ScInTe<sub>3</sub> (R3m) was studied in the study of doping limits (r²SCAN+rVV10, against HSE06's band edges), where its p-type doping limit relative to the valence band maximum equals -0.27 eV and its n-type doping limit below the conduction band minimum equals 0.264 eV.

Within G0W0@r²SCAN, with the vacuum from r²SCAN, an Y<sub>3</sub>SbO<sub>7</sub>(011) slab (Cmcm) is found to have a depth of the G0W0 conduction band minimum below the vacuum level at the most stable surface of 2.21 eV and an IP (G0W0, most stable surface) of 7.72 eV.

a Tb<sub>3</sub>Fe<sub>2</sub>Ni<sub>7</sub>(0001) slab (R-3m) was studied in r²SCAN, where its r2SCAN-calculated energy of nondissociative adsorption of CH<sub>4</sub> equals -0.16 eV.

Within PBE0, Ho<sub>2</sub>Ti<sub>2</sub>O<sub>7</sub> (Fd-3m) is found to have an optical permittivity ε<sub>opt</sub> of 4.87, a lowest optical phonon frequency at Γ of 12 1/cm and a wavenumber of the highest vibrational mode at the Brillouin zone center with TO–LO splitting of 807 1/cm.

Within r²SCAN, ZrTaSe<sub>4</sub> (P2/m) is found to have a V/N of 24.8 Å3/atom.

Within r²SCAN, HfReSi (P-62m) is found to have a calculated density of 13.89 g/cc, an energy relative to competing phases of -226 meV/atom, an atomisation energy per atom of 7.03 eV/atom and a DOS at the Fermi level of 0.22 per eV per atom.

CoNiSi<sub>4</sub> (P4/mmm) was studied in LDA, where its modulus of rigidity equals 86 GPa and its elastic modulus equals 225 GPa.

Within r²SCAN, a Gd<sub>8</sub>Ga<sub>7</sub>BO<sub>24</sub>(1-10) slab (P-1) (remark: perhaps lowered by a distortion) is found to have a γ<sub>surf</sub> of 1.04 J/m2.

a FePd<sub>7</sub>(111) slab (Fm-3m) was studied in r²SCAN (remark: on the FePd3 side of (111), next to Pd), where its r2SCAN activation energy for CH<sub>4</sub> dissociation from the gas phase equals 0.784 eV, its r2SCAN CH<sub>4</sub>* dissociation barrier equals 0.88 eV, its transition-state (TS) energy for CH<sub>4</sub> splitting at the r2SCAN level equals 0.78 eV and its E<sub>FS</sub>(CH<sub>4</sub> dissociation, adjacent fragments, r²SCAN) equals 0.26 eV.

Within r²SCAN, CsCl-type LuZn is found to have an enthalpy of formation of -0.38 eV/atom.

V5Mo4Al (C2/m) was studied in r²SCAN+rVV10 (remark: 52% if the elements aren't told apart), where its relative area of the most exposed facet family in the Wulff construction equals 16 %.

Within r²SCAN+U, Cr(SO4)F (C2/c) is found to have a bulk modulus K of 74 GPa.

Within r²SCAN+D4, GeSe (Cmcm) is found to have an enthalpy of formation of -0.17 eV/atom. Experiment gives GeSe (Pnma) a formation enthalpy of -50.3 kJ/mol (298.15 K, fluorine combustion calorimetry).

a K<sub>2</sub>MgGeTe<sub>4</sub>(110) slab (I-42m) was studied in r²SCAN, where its r2SCAN-calculated energy of nondissociative adsorption of CH<sub>4</sub> equals -0.10 eV.

TiSi (Fm-3m) (no spin) was studied in r²SCAN, where its V/N equals 16.5 Å3/atom.

CuPrS₂ (#14) was studied in r²SCAN, where its calculated density equals 5.49 g/cc and its energy relative to competing phases equals -32 meV/atom.